r2SCAN+rVV10 predicts that Ca-Hf co-doped h-BN-like GaN (16.7% Ca, 16.7% Hf of cation sites), constrained to be planar (pinned to the wurtzite polymorph's (0001) surface mesh, biaxial in-plane strain of 0%, cation disorder from a single Ga₃₂Ca₈Hf₈N₄₈ SQS) has a Ga effective coordination number of 3.2, an average bond distance of Ga to its bonded neighbors of 1.890 Å, a Ca effective coordination number of 4.2, an average bond distance of Ca to its bonded neighbors of 2.249 Å, a Hf effective coordination number of 4.2 and an average bond distance of Hf to its bonded neighbors of 2.067 Å.

r2SCAN+rVV10 gives rocksalt-structured GaN with 25% of its cation sites taken by Zn and 25% by Sn (unstressed, disorder represented by a single Ga₂₄Zn₁₂Sn₁₂N₄₈ quasirandom cell) an average QTAIM atomic charge of Ga of 1.71 e, an average QTAIM atomic charge of Sn of 2.20 e, an average QTAIM atomic charge of Zn of 1.19 e and an average QTAIM atomic charge of N of -1.70 e.

r2SCAN with HSE06 band edges gives Cr on Y's site in YAG (Y3Al5O12) (Ia-3d) (remark: such peaks were too low in GaN; this method missed its lab check on levels) a PL band maximum ħω_max for radiative capture of a VBM hole in charge state -1 of 2.80 eV.

r2SCAN+rVV10 predicts that the band of the symmetric Si-Cl stretch of Cl bonded to Si (mixed with the skeletal bend at Si bonded to two Cl, O and Si; Si-Si stretch of Si bonded to three Cl and Si; the lower in wavenumber of 2 such; one mode per cell) at the reacting site after the step O-H* + Si2Cl6 → O-Si(SiCl3)Cl2* + HCl (SiCl3 = trichlorosilyl) on amorphous SiO2 with 4.1 OH per nm² (1.5 nm² cell) (remark: one small patch, and a learned potential made the glass; the product may have lower forms; less sure, as it couples to atoms that were held) has a band composition (share of the assigned motion) of 46 %.

r²SCAN predicts that a Ga atom (bonded to 4 O; to 5 O without the defect; 3.24 Å from the defect) at an O vacancy (charge +2; the missing O was bonded to 3 Ga and 1 Zn; nearest metals Zn at 2.3 Å, Ga at 2.4 Å, Ga at 2.5 Å, Ga at 2.6 Å and Ga at 3.2 Å) in amorphous GaZnO_x (Ga/Zn = 5/1) (remark: not checked against measurements; a learned potential made the glass; includes a lasting rearrangement of the glass; without the cell's charged background, about 0.2 eV higher per unit of positive charge; with the core hole its sign may differ) has an initial-state Ga 1s core-level binding energy shift relative to the Ga average in the defect-free film of 0.24 eV and a Ga 1s binding energy shift in the initial-state approximation, relative to the same atom without the defect of 0.18 eV.

HSE06 predicts that the niobium-silicon pair (Nb(Hf)–Si(Hf)) in monoclinic hafnium dioxide (P2₁/c) (charge -2, spin 1/2, about C1 symmetry, nucleus: O with 1 Si at 1.65 Å, 1 Hf at 2.11 Å and 1 Nb at 2.16 Å, 2.16 Å from the atom with the most spin) (remark: may be spin-contaminated) has a ¹⁷O Fermi contact term of 55.8 MHz, an anisotropic ¹⁷O hyperfine coupling constant b (A∥ = a + 2b) of 11.1 MHz, a CQ(¹⁷O) of -3.28 MHz, a η of 0.75, a site spin magnetisation (Voronoi-cell integration) of 0.015 electrons and a l = 0 projected spin population in the atom's PAW sphere of -0.006 electrons.

r2SCAN+rVV10 gives the polar Pca2₁ phase of ZrO₂ with 3.12 cat.% La and 3.12 cat.% V (no applied stress, random alloy modelled by one Zr₃₀LaVO₆₄ SQS, single-domain, axis convention: 1 the longest axis, 3 parallel to P on the fluorite-referenced branch) a piezoelectric tensor component e33 at fixed internal coordinates of 0.64 C/m2, an internal-strain term of e33 of -2.60 C/m2 and a clamped-ion C33 of 421 GPa.

DD-PBE0 on HSE06 geometries gives La on Zr's site in HfZrO4 (Pc) (polar orthorhombic phase, Hf and Zr in alternate (001) planes, charge +1, spin 1, about C1 symmetry, nucleus: Zr with 7 O at 2.02 to 2.28 Å, 7.23 Å from the atom with the most spin) (remark: a lower, rearranged state exists; the defect's images may have set the spin's place) a ⁹¹Zr quadrupole coupling constant CQ of 35.3 MHz and a site spin magnetisation (Voronoi-cell integration) of -0.012 electrons.